Calculated properties

[HSE06 on r2SCAN+rVV10 geometries] Hf0.5Zr0.5O2 in the polar orthorhombic Pca2_1 structure with La replacing 6.25% of the cations and O vacancies on 1.56% (compensating) and 1.56% (uncompensated) of the O sites, zero pressure, single Hf15Zr15La2O62 SQS realization, uniform (no nucleation or domain walls) switching through the tetragonal phase (remark: an electronic state is unsure): calculated band gap (at the transition state) = 1.25 eV
[r2SCAN+rVV10] a shorted capacitor of polar (Pca21) Hf0.5Zr0.5O2 (001) between Ag(110) electrodes, 8 cation planes thick, ordered alloy, fcc Ag strained to fit the film, abrupt single-domain model, polarization counted from cubic fluorite, at the interface that the polarization points toward (remark: not checked against measurements; the electrode is strained by up to 6.8%; an electrode reconstructed): distance from the film's outermost cations to the electrode's first plane = 2.46 Å, buckling of the electrode's first plane = 0.56 Å, Bader charge of the nearer half of the electrode = -1.47 e/nm², mean Bader charge of the film's outermost O = -1.28 e, greatest height of the film's O beyond its outermost cations = 0.49 Å
[harmonic transition-state theory on rev-vdW-DF2] CO2* → CO* + O* on Rh(100) (remark: this method missed its lab check on barriers): log10 of the forward rate constant in s⁻¹ (200 °C) = 10.8, log10 of the forward rate constant in s⁻¹ (300 °C) = 11.3, log10 of the forward rate constant in s⁻¹ (400 °C) = 11.6, log10 of the backward rate constant in s⁻¹ (300 °C, per site at unit coverages) = 3.9, log10 of the reaction probability per collision from the gas (300 °C) = -1.4
[r2SCAN+rVV10 on rev-vdW-DF2 geometries] clean Ta(110), ordered monolayer of the phosphonic acid C4H11O3P (R-PO(OH)2 → RPO3* + H2, R = butyl), coverage 5.21 molecules nm⁻², 2 per surface cell (remark: not checked against measurements): reaction energy per molecule (from the uncoated surface and the gas, negative if favourable) = -4.20 eV, work function of the uncoated surface = 5.02 eV
[r2SCAN] AlN (space group #216), sheared along [11-2] on (111), cell otherwise free to relax (remark: not checked against measurements): engineering shear strain at the peak stress = 35 %
[HSE06] trigonal Te, N interstitial (N_i) (remark: an unsure finite-size correction; a lower state may be missing; spin-orbit coupling matters here, and is left out; this method missed its lab check): transition level below conduction band (0/-1) = 0.33 eV
[RPBE] H diffusion in bulk fcc Ir (remark: the same calculation in r2SCAN missed its lab check): energy of the substitutional H above the most stable state of H there = 0.70 eV, energy of the interstitial H above the most stable state of H there = 0.00 eV
[CCSD(T)//ωB97X-D3(BJ)] gas-phase dissociative electron attachment e⁻ + 1,2,4,5-C6H2F4 → C6H2F3 (SMILES Fc1[c]cc(F)c(F)c1) + F⁻, parent molecule: 1,2,4,5-tetrafluorobenzene (remark: not checked against measurements): thermochemical threshold energy at 0 K = 1.96 eV